First-principles data

RPBE//r2SCAN+rVV10 gives the etch step (*Si)SiF3 + HF(g) → *SiH + SiF4(g) (HF breaking the last Si-Si back bond) on Si(111) terminated with one H per outermost Si atom (simulation cell with a 1.15 nm² cross-section parallel to the surface) (remark: r2SCAN+rVV10 missed its lab check on barriers) an activation energy from the adsorbed state of 1.67 eV, a transition state energy with respect to the separated reactants of 1.64 eV and a reverse activation energy from the adsorbed products of 2.85 eV.
ωB97M-V//r2SCAN+rVV10 gives the reaction SiMe3(NMe2) → SiMe3* + NMe2* (dissociative adsorption) on bare AlN(10-10) (0.93 nm² cell) (remark: r2SCAN+rVV10 missed its lab check on barriers) an activation energy from the adsorbed state of 0.34 eV, an E_TS relative to separated reactants of -1.71 eV and a reverse barrier of 1.12 eV.
r2SCAN+rVV10 gives the reaction OH* + AcOH → OAc* + H2O (AcOH = acetic acid) on a-HfO2 with an OH site density of 6.7 sites/nm² (cell footprint 1.19 nm²) (remark: this method missed its lab check on barriers; one patch of a glass that a learned potential made) an activation barrier from the adsorbed state of 0.17 eV and an E_TS relative to the separated reactants of -1.16 eV.
r2SCAN+rVV10 predicts that the reaction O-H* + SiMe3(NC4H8) → O-SiMe2(NC4H8)* + CH4 (first ligand exchange) on OH-terminated α-cristobalite SiO2(101), 4.9 single SiOH/nm² (cell cross-section 1.63 nm² parallel to the surface) (remark: this method missed its lab check on barriers) has an activation energy from the adsorbed state of 1.90 eV, an E_TS relative to separated reactants of 0.84 eV and a reverse activation energy from the adsorbed products of 2.86 eV.